Computed values

LDA run on Pca2₁ HfO₂ with 6.25% La on cation sites, compensated by vacancies on 1.56% of O sites, in-plane lattice fixed to the polar phase's (001) plane at -3% biaxial strain, most stable orientation of this phase, one Hf₃₀La₂O₆₃ special quasirandom structure (remark: not checked against measurements) finished: calculated E_gap (counting any defect levels) = 3.55 eV
r2SCAN run on Si₃Ge in the P-4m2 structure with 2.08% substitution of Si by Tl (7.5×10²⁰ cm⁻³), ordered alloy, neutral dopants (periodic supercell), site neighbored by 2 Si and 2 Ge, pristine r2SCAN lattice, site symmetry mm2, spin-orbit coupling excluded (remark: not checked against measurements; another form is close in energy, and other methods may prefer it) finished: EV − EF = 0.224 eV, distance of the Fermi level below the bottom of the conduction band = 0.642 eV
LAK on r2SCAN geometries run on amorphous indium gallium zinc oxide with an atomic ratio of In:Ga:Zn = 1:3:2, O atom (bonded to 1 Ga and 3 Zn; 2.88 Å from the defect) at an O vacancy with one H 2.6 Å away (charge -1; as H on metal; the missing O was bonded to 1 Ga and 3 Zn; the metals nearest to the vacant site are Ga at 1.5 Å, Zn at 1.7 Å, Zn at 1.8 Å, Zn at 3.0 Å and Ga at 3.3 Å) (remark: such values missed their lab check; a learned potential made the glass; metals trap two of the electrons, and in HSE06 such forms are almost never as stable as charge +1) finished: ¹⁷O QCC (C_Q) = 3.71 MHz
transition-state theory on r2SCAN+rVV10 run on clean (110) face of GaSb, reaction Zn(CH3)2(g) → ZnCH3* + CH3* (dissociative adsorption; ZnCH3 goes to the Sb atom and CH3 to the Ga atom) at two bonded surface atoms (bare Ga and bare Sb), cell cross-section 1.58 nm² parallel to the surface (remark: this method missed its lab check on barriers) finished: common logarithm of the barrier-crossing frequency per free site, in s⁻¹, from the gas at 1 Torr and 550 °C = 4.4, common logarithm of the barrier-crossing frequency per free site, in s⁻¹, from the gas at 1 Torr and 700 °C = 4.1, log10 of the surface reaction rate constant in s⁻¹, starting from the adsorbed state, at 400 °C = 10.7, log10 of the surface reaction rate constant in s⁻¹, starting from the adsorbed state, at 550 °C = 11.1, log10 of the surface reaction rate constant in s⁻¹, starting from the adsorbed state, at 700 °C = 11.3
RPBE//r2SCAN+rVV10 run on initially bare α-quartz SiO2(0001), closed by siloxane bridges, after replacing 4.9 O per nm² by S, reaction O(surface) + 1/2 S2(g) → S(surface) + 1/2 O2(g), simulation cell with a 1.44 nm² cross-section parallel to the surface (remark: not checked against measurements) finished: integral reaction energy at this coverage, averaged from zero coverage = 2.60 eV
ωB97M-V/C-PCM//B3LYP-D4 run on breaking of the Y-O bond in a cluster model of Y₂O₃, YF₂(H₂O)-OY(OH)₂(H₂O), by HF with H₃O⁺ participation in the aqueous phase, route starting with metal binding of the new group, in 1 M pre-associated etchant with 3 extra explicit solvent waters (remark: this method missed its lab check; the metal has fewer neighbors than in many solids, so may react far more easily than its film; the metal may hold too few waters; ωB97M-V's barriers on metals are below measured ones; forms with a further bridge, which can be much lower, were left out) finished: ΔG‡ at 25 °C (maximum rise in G from the reactants or any prior minimum) = 40.2 kJ/mol, log10 k (Eyring, per bond, k in s⁻¹, 25 °C, 1 M preassociated etchant) = 5.8
HSE06 ΔSCF on r2SCAN+rVV10 geometries run on bare non-crystalline HfO₂, Hf atom (in Cl3Hf; bonded to 3 Cl, and to 2 O of the surface) of reacted HfCl4 (split into Cl3Hf (on Hf and O) and Cl (on Hf)), adsorbed at a surface density of 0.84 × 10¹⁴ per cm² (remark: not checked against measurements; one small patch, and a learned potential made the glass; other products may be lower; less sure for a transition metal in a compound) finished: EB(Hf 4f7/2) − EB(Hf 4f7/2 of Hf bonded to 4 Cl in gas-phase HfCl₄) = -1.92 eV
r2SCAN run on melt-quenched amorphous InGaZnO₄ (quench rate 3 K/ps), 18 O atoms (those within 4 Å of the defect) at an O vacancy with one H 2.2 Å away (charge -1; as H on metal; the missing O was bonded to 2 Ga and 1 Zn; the metals nearest to the vacant site are Ga at 1.6 Å, Ga at 1.6 Å, Zn at 2.1 Å, Ga at 3.2 Å and Zn at 3.4 Å) (remark: not checked against measurements; a learned potential made the glass; metals trap two of the electrons, and in HSE06 such forms are almost never as stable as charge +1; without the cell's charged background, about 0.2 eV higher per unit of positive charge) finished: mean O 1s ΔBE (initial state, same atoms, defective minus defect-free) = -0.13 eV
r2SCAN on r2SCAN+rVV10 geometries run on hydroxylated (11̄02) surface of α-Al₂O₃ with OH coverages of 4.1 nm⁻² (terminal) and 4.1 nm⁻² (bridging), S atom (bonded to H and C, and to Al of the surface; accepting an H bond from O, donating an H bond to O) of intact adsorbed EtSH, adsorbed at a surface density of 0.82 × 10¹⁴ per cm² (remark: at best metastable, as a reacted form is lower) finished: initial-state Bader charge of S (no core hole) = -0.48 e, Bader charge on core-ionised S, counting the hole's positive charge = -0.29 e, adsorbate's uptake of Bader electrons in response to core ionisation (overstates the charge transfer) = 0.23
optB88-vdW//rev-vdW-DF2 run on reaction Al(CH₃)I₂* → AlI₂* + CH₃* on Al/Cu-terminated η2-CuAl(001) (axes b < c < a) (remark: this method puts whole depositions too far uphill) finished: reaction energy with each species adsorbed separately = 0.18 eV
PBEsol run on Ta self-diffusion along the Σ9 (114)[1-10] symmetric tilt grain boundary in bcc Ta (remark: the same calculation in r2SCAN missed its lab check; may depend on the cell's width) finished: Ta vacancy formation energy = 1.35 eV, E^f_SIA (Ta) = 0.95 eV
DD-PBE0 on HSE06 geometries run on zinc-blende InP (F-43m), Ga on P's site, charge 0, spin 1, about C3v symmetry, nucleus: In with 1 Ga at 2.54 Å and 3 P at 2.57 Å, 2.54 Å from the atom with the most spin (remark: the ground state is unsure) finished: spin-up minus spin-down electron count in the atom's Voronoi cell = 0.003 electrons
PBEsol at r2SCAN's lattice run on cubic Y₂O₃ (Ia3̄, no. 206), F–Al complex (F_O–Al_Y), charge +1, C1 symmetry, local vibrational mode: the only one, mainly a stretch of O-Al (remark: its lab check passed, but had no case like this; may lie within the host's longitudinal optical band) finished: harmonic frequency = 623 cm^-1
r2SCAN with semicore states run on amorphous In-Ga-Zn oxide (In:Ga:Zn = 3:2:1), 24 Ga atoms, defect-free, quenched sample 6 (remark: such values missed their lab check; a learned potential made the glass) finished: absolute gallium-71 quadrupolar coupling C_Q averaged over all gallium atoms = 17.4 MHz, mean absolute ⁷¹Ga C_Q of the 18 GaO4 sites = 17.4 MHz, mean absolute ⁷¹Ga C_Q of the 5 GaO5 sites = 15.4 MHz
HSE06 run on wurtzite GaN (P63mc), As on N's site next to Fe on Ga's site, charge +1, spin 2, about C3v symmetry (remark: may be spin-contaminated) finished: integrated spin density summed over all As sites = -0.22 electrons, integrated spin density summed over all Fe sites = 3.68 electrons, integrated spin density summed over all Ga sites = 0.09 electrons, integrated spin density summed over all N sites = 0.45 electrons
r2SCAN+rVV10 run on SiH(NMe2)3 adsorbed on hydroxylated bixbyite In2O3(111), with 3.4 bridging OH per nm², coverage 0.56 per nm², reacted: split into SiC4H12N2 (on O) and C2H7N (unbound), 1 Si-H and 1 Si-N bonds opened and 1 N-H bond formed (remark: not checked against measurements; electrons probably enter the slab's conduction band, so it's sensitive to the cell and method; other products may be lower) finished: adsorption energy with surface reaction, referenced to the gas-phase molecule (exothermic negative) = -2.09 eV
r2SCAN run on TaN (P-6m2), In migration by the interstitial mechanism finished: Q_Bader(In), lowest-energy state = -0.26 e, μ(In) in the lowest-energy state = 0 μB, ground-state relaxation volume = 38.8 Å3, minimum In-N distance in the ground state = 2.09 Å, minimum In-Ta distance in the ground state = 2.36 Å
transition-state theory with Eckart tunneling on PW6B95-D3(BJ)//ωB97X-D3(BJ) run on gas-phase ligand exchange NbCp(CO)4 + AlH3 → NbH(CO)4 + AlH2Cp (remark: not checked against measurements; in ωB97M-V at 300 °C it's limited by the products' separation, so only an upper bound) finished: log10 k at 100 °C (high-pressure limit, k in cm³ molecule⁻¹ s⁻¹) = -38.0, log10 k at 200 °C (high-pressure limit, k in cm³ molecule⁻¹ s⁻¹) = -31.3, log10 k at 300 °C (high-pressure limit, k in cm³ molecule⁻¹ s⁻¹) = -27.0, log10 k at 400 °C (high-pressure limit, k in cm³ molecule⁻¹ s⁻¹) = -23.9
rev-vdW-DF2 run on reaction Ru(acac)2(CO)2* → Ru(acac)(CO)2* + acac* on Ru(10-11), acac: acetylacetonate (remark: this method missed its lab check) finished: forward activation barrier from the adsorbed reactant = 0.17 eV, ETS relative to the gas-phase reactant = -4.40 eV
r2SCAN run on an O vacancy with added H near the interface of amorphous HfO2 on amorphous SiO2, 5.5 Å into the amorphous HfO2 from interface 1 (remark: one site in one model; a lower structure may be missing; the passivant doesn't stay bonded at the defect; not checked against measurements) finished: E_bind (> 0 if bound) relative to interstitial H 3.8 Å into amorphous HfO₂, EF at VBM (a-HfO₂) = -0.03 eV
r2SCAN with semicore states run on amorphous oxide of In and Ga in the atomic ratio 1:2, O atom (bonded to 1 In and 2 Ga at 1.84 to 2.11 Å), melt-quench model no. 5, without defects (remark: such values missed their lab check; a learned potential made the glass) finished: ¹⁷O QCC (C_Q) = 4.36 MHz
r2SCAN on r2SCAN+rVV10 geometries run on MoSe₂ (2H polytype, P63/mmc) containing 6.7×10²⁰ Tc atoms per cm³ on 4.17% of its Mo lattice sites, bulk layered crystal, periodic neutral dopants, undoped r2SCAN+rVV10 lattice, site symmetry mm2, no SOC (remark: not checked against measurements; another form is close in energy, and other methods may prefer it) finished: EC at 0.25 of K→H minus E_CBM (undoped host) = 0.179 eV, change upon doping in the energy offset from the CBM of the conduction valley at fractional position 0.25 on the path from K to H = 0.004 eV, energy of the K valence-band valley below the valence-band maximum in the undoped host = 0.322 eV, Δ depth of the K valence valley below the valence band edge, doped vs. undoped = -0.006 eV
r2SCAN with semicore states run on amorphous indium gallium zinc oxide with an atomic ratio of In:Ga:Zn = 2:3:1, Ga atom (bonded to 5 O at 1.83 to 2.04 Å), melt-quench model no. 5, without defects (remark: such values missed their lab check; a learned potential made the glass) finished: ⁷¹Ga quadrupole coupling C_Q (eQV_zz/h) = -14.1 MHz
r2SCAN+rVV10 run on MoCl₅ on the fluorinated rutile SnO₂(110) surface carrying 4.7 terminal and 4.7 bridging F atoms per nm², adsorbed without dissociation, 0.78/nm² (remark: not checked against measurements; the gap nearly closes, so it's sensitive to the cell and method; depends on the slab's thickness) finished: adsorption energy, defined as E(adsorbate/surface) − E(surface) − E(free adsorbate) = -0.91 eV